Task: estimate the DFT (PBE) result for In3GaPSb3 [Cm] (remark: doubtful: it includes the strain energy of another functional's geometry).
Answer: enthalpy of mixing ΔH_mix from the Cm end members In4PSb3 and Ga4PSb3 34.81 meV atom⁻¹